Calculations on the (100) surface of Fe3PtNi2 in Pmma (5.5 Å film) with r2SCAN yield a magnetization M of 1.86 μ_B/atom.

Calculations on Co2CaAs2(100) surface in P4/nmm (6.1 Å slab) with r2SCAN yield a magnetization M of 0.42 μ_B/atom.

With HSE06, we obtain for CoFe4Si in P4/mmm a magnetization M of 2.12 μ_B/atom.

Calculations on Pt8Co(100) surface in I4/mmm (12.4 Å slab) with vdW-DF2 yield a magnetization M of 0.41 μ_B/atom.

Calculations on V3SrO8(110) surface in C2/m (4.7 Å slab) with LDA yield a magnetization M of 0.08 μ_B/atom.

With PBEsol, we obtain for MoNa2Cl6 in P-31m a magnetization M of 0.22 μ_B/atom.

With PBEsol, we obtain for the (110) surface of MnRhCoZn in F-43m (4.1 Å film) a magnetization M of 1.43 μ_B/atom.

Calculations on BaCaRuAlO6 in F-43m with PBEsol (remark: not the ground state) yield a magnetization M of 0.26 μ_B/atom.

With LDA, we obtain for Cr2FeSe4(110) surface in C2/m (13.6 Å slab) a magnetization M of 1.03 μ_B/atom.

With LDA, we obtain for Al4Cr(110) surface in I4/m (9.1 Å slab) a magnetization M of 0.11 μ_B/atom.

With r2SCAN, we obtain for Fe8Si in I4/mmm (remark: doubtful: it relaxed to a cell whose proportions differ from the given one's by over 8%) a magnetization M of 2.32 μ_B/atom.

With optPBE-vdW, we obtain for Cu2LaO4 in I4_1/a a magnetization M of 0.13 μ_B/atom.

Calculations on Sn4Co3Fe in Im-3m with OFR2 yield a magnetization M of 0.41 μ_B/atom.

With HSE06, we obtain for double perovskite OsCuSr2O6(100) surface (8.0 Å slab) a magnetization M of 0.17 μ_B/atom.

Calculations on Mn2CsFrBr6 in P-6m2 with PBEsol (remark: not the ground state) yield a magnetization M of 1.00 μ_B/atom.

Calculations on Sr3LaRuZnO8 in Amm2 with PBEsol yield a magnetization M of 0.21 μ_B/atom.